| formula | space group | case | functional | remark | pair association energy (negative favors association) [eV] |
|---|---|---|---|---|---|
| Ti$_{4}$TaW$_{13}$ | Cm, #8 | dopants on mutually distant sites | DFT-HSE06 | doubtful: it includes the strain energy of another functional's geometry | 0.036 |
| In$_{2}$Al$_{9}$GeAs$_{2}$Sb$_{10}$ | P3m1, #156 | dopant pair: middle | DFT-r2SCAN | doubtful: the cell, or its vacuum, may be too small for this result | 0.026 |
| K$_{4}$Sc$_{2}$In$_{2}$PO$_{7}$ | Cm, #8 | dopants close together | DFT (LDA) | doubtful: it includes the strain energy of another functional's geometry | -2.092 |
| ordered TiCuAl$_{5.5}$Ga$_{0.5}$ | C2/m, #12 | dopant pair: middle | HISS | doubtful: it includes the strain energy of another functional's geometry | 0.081 |
| Ga$_{19}$Pb$_{2}$N$_{9}$P$_{12}$ | Cm, #8 | dopant pair: middle | DFT-PBEsol | doubtful: the cells may differ in a second way, such as a distortion that only some of them made, so their differences needn't come from the stated change | -0.348 |
| RuNi$_{3}$InSi$_{7}$ | Cmc2$_{1}$, #36 | dopants on mutually distant sites | optPBE-vdW | doubtful: it includes the strain energy of another functional's geometry | -0.251 |
| Y$_{2}$Sc$_{2}$CdIn$_{11}$ | I4mm, #107 | dopant pair: middle | DFT-HSE06 | doubtful: it includes the strain energy of another functional's geometry | -0.154 |
| MgCd5Zn6S9Se3 | Cm | far pair | optB88-vdW+U | doubtful: it includes the strain energy of another functional's geometry | 0.219 |
| Sc$_{3}$Al$_{3}$SiN$_{5}$ | Cm, #8 | dopants close together | DFT-PBEsol | doubtful: the cells may differ in a second way, such as a distortion that only some of them made, so their differences needn't come from the stated change | -4.518 |
| Mg$_{9}$AlPd$_{4}$Cu$_{2}$ | P1, #1 | dopants close together | HISS | doubtful: it includes the strain energy of another functional's geometry | 0.049 |
| Ti$_{7}$BiGa$_{4}$N$_{4}$ | P$\bar{3}$m1, #164 | dopants on mutually distant sites | HSE12s | doubtful: it includes the strain energy of another functional's geometry | 0.115 |
| LuIn$_{8}$As$_{9}$ | Cm, #8 | dopant pair: middle | DFT-r2SCAN | - | -0.022 |
| Zr$_{4}$IrPt$_{7}$Ag$_{4}$ | Immm, #71 | dopant pair: middle | MS-B86bl | doubtful: it includes the strain energy of another functional's geometry | 0.021 |
| K$_{9}$Ba$_{9}$Sb$_{8}$Te | R3m, #160 | dopants close together | optB88-vdW | doubtful: it includes the strain energy of another functional's geometry | 0.175 |
| Ca$_{6}$Mg$_{3}$Cu$_{10}$Au$_{2}$Ga$_{9}$ | C2, #5 | dopant pair: middle | HSE12s | doubtful: it includes the strain energy of another functional's geometry | -0.009 |
| InAg$_{8}$Te$_{6}$ | P1, #1 | dopants close together | DFT-HSE06 | doubtful: it includes the strain energy of another functional's geometry | -0.475 |
| LuCd8S9 | Cm | close pair | r²SCAN+D4 | doubtful | 0.403 |
| Bi$_{6}$S$_{11}$I | C2/m, #12 | dopants close together | MS-PBEl | doubtful: it includes the strain energy of another functional's geometry | -1.980 |
| Zr$_{6}$S$_{3}$Se$_{8}$Cl | - | atomically thin sheet, dopants on mutually distant sites | DFT-HSE06 | doubtful: it includes the strain energy of another functional's geometry | 0.139 |
| Sc$_{4}$Nb$_{6}$Ge$_{5}$As | P1, #1 | dopant pair: middle | SG4 | doubtful: it includes the strain energy of another functional's geometry | -0.030 |
| ZrNb$_{5}$Mo$_{10}$ | Imma, #74 | dopant pair: middle | PET-OMat-S (machine-learned potential) | - | -0.009 |
| Mg$_{7}$PTe$_{8}$ | Cm, #8 | dopants on mutually distant sites | DFT-PBEsol | - | -0.334 |
| Pt$_{12}$HfIn$_{7}$ | P$\bar{6}$m2, #187 | dopants close together | DFT-PBEsol | doubtful: the reference from which the result counts may be unsound | -0.289 |
| Sc$_{4}$B$_{7}$C | P6/mmm, #191 | dopants on mutually distant sites | DFT-HSE06 | doubtful: it includes the strain energy of another functional's geometry | -0.083 |